rVV10 gives monoclinic C2H6Cl2SSe (#4) a formation enthalpy of -0.30 eV atom⁻¹.